Simulation summary

Compound & Symmetry & Method & Cell length a [Å] & Lattice constant c [Å] & ρ$_{calc}$ [g/cc] & Mean nearest-neighbor separation [Å] \\
\hline
MnHfO$_3$ & R3c, No. 161 & PBE & 5.384 & 14.47 & 7.718 & 2.064 \\
ordered GaAs$_{0.5}$Sb$_{0.5}$ & R3m, No. 160 & PBEsol & 4.169 & 40.82 & 5.449 & 2.515 \\